Calculated properties

formula; space group; case; theory; remark; E_vac − E_VBM [eV]
vaterite-type ErBO3; C2/c; (010) surface plane; r2SCAN; 4f levels left out; 6.5
PbY2Si2Se8; Cc; (010) surface plane; r2SCAN+rVV10; -; 5.9
Cd4ZnTe5; R3m; (11-20) surface; r2SCAN; -; 5.5
KCuS; Pnma; (100) surface plane; r2SCAN; -; 3.2
Nd2Mo4O15; P-1; (101) surface plane; r2SCAN; 4f levels left out; 7.5
K2BeO2; P2_1/c; (011) surface plane; r2SCAN; -; 2.4
MgHfO3; R-3; (0001) surface plane; r2SCAN; -; 6.0
Hg2ZnTe2S; Cmc2_1; (100) surface plane; r2SCAN+rVV10; -; 5.5
Mg6Ge2Si; Immm; (110) surface plane; r2SCAN; -; 3.4
Sr2SbCl; R-3m; (0001) surface plane; r2SCAN; -; 3.3
Ba3Sr4O7; Immm; (107) surface; r2SCAN; -; 3.3
Y2MoO3(SeO3)3; P-1; (001) surface; r2SCAN+rVV10; -; 7.4
La2MgZrO6; P2_1/c; (112) surface plane; r2SCAN+rVV10; -; 6.1
CaMg2N2; P-3m1; (0001) surface plane; r2SCAN; -; 3.2
HfSe5; Cmcm; (010) surface plane; r2SCAN; -; 5.3
Ba2MnO3; C2/c; (10-1) surface plane; r2SCAN+U; -; 2.7
LiZn2InS4; I-42m; (102) surface; r2SCAN+rVV10; -; 6.2
Cu2MoO4; Fddd; (011) surface plane; r2SCAN+U; -; 5.9
SrB2O4; Pbcn; (001) surface plane; r2SCAN; -; 6.2
Ba4PdO6; R-3c; (11-20) surface plane; r2SCAN; -; 3.0
stannite Cu2ZnGeS4; I-42m; (001) surface plane; r2SCAN; -; 4.9
Ga4Sb2O9; Pbam; (010) surface plane; r2SCAN; -; 6.4
chrysoberyl (BeAl2O4); -; (121) surface plane; r2SCAN; -; 7.2
Ca3Ga2Sn2GeO12; I4_1/acd; (110) surface plane; r2SCAN; -; 6.5